HSE06+D3(BJ) gives C₁₂H₁₆ZnN₂S₈ [C2/m] a calculated minimum direct band gap of 2.146 eV.
DFT (r2SCAN) predicts that SrCuSCl [P4/nmm] has a volume per atom of 21.1 Å³ per atom.
DFT (r2SCAN) gives TaWN₂ [Imm2] a ΔH_f of -0.76 eV atom⁻¹.
HISS gives C₆H₁₂N₂O₈ [P-1] a calculated minimum direct band gap of 6.237 eV.
DFT (PBEsol) predicts that Pd₄NiAgSn₂ [Pmmm] has a wavenumber of the lowest-lying optical phonon at the Brillouin zone centre (negative if imaginary) of 80.82 1/cm.
r²SCAN+D3(BJ) predicts that VPt₃Se₄Te₄ [P3m1] (spin-restricted) (remark: doubtful) has a cell length c of 22.20 angstrom.
DFT (r2SCAN) predicts that YAgTe₂ [P-3m1] has an elastic stiffness constant C33 of 84.70 GPa, an elastic stiffness constant C44 of 14.88 GPa, a Poisson's ratio (Hill) of 0.338, a longitudinal acoustic velocity (polycrystalline average) of 3.422 km/s, a S-wave velocity of the polycrystalline material of 1.692 km/s and an elastic Debye temperature θ_D of 184.3 K.
DFT (r2SCAN) gives BaPtGe [P2₁3] (-3% isotropic strain within the (001) plane) a ρ of 8.783 g/cc, a mean nearest-neighbour distance of 2.681 angstrom, a shortest Ge–neighbor distance in the first coordination shell of 2.426 angstrom, a maximum distance from Ge to its first-shell neighbors of 2.431 angstrom and an out-of-plane strain normal to (001) of 3.980 %.